Be [P63/mmc], in tension along [10-10], other stresses relaxed | r2SCAN (remark: not checked against measurements) | engineering tensile strain at the peak stress: 20 %
VSi2 [P6222], C40 structure, in tension along [2-1-10], other stresses relaxed | r2SCAN (remark: not checked against measurements; run without spin, though a magnetic state lies lower at the highest stress) | engineering tensile strain at the peak stress: 17.5 %
hexagonal TaN [#189], ε-phase structure, in tension along [2-1-10], other stresses relaxed | PBEsol (remark: not checked against measurements) | engineering tensile strain at the peak stress: 20.5 %
orthorhombic HfO2 [#29], polar orthorhombic structure, axes b < c < a, in tension along [001], other stresses relaxed | RPBE (remark: not checked against measurements; the functionals may not fail in the same way; the crystal gives way abruptly) | engineering tensile strain at the peak stress: 5.0 %
tetragonal TaAl3 [#139], D022 structure, in tension along [100], other stresses relaxed | r2SCAN (remark: not checked against measurements; in r2SCAN an instability sets in before the peak) | engineering tensile strain at the peak stress: 14.6 %
hexagonal TiSi2 [#180], C40 structure, in tension along [10-10], other stresses relaxed | RPBE (remark: not checked against measurements) | engineering tensile strain at the peak stress: 13.6 %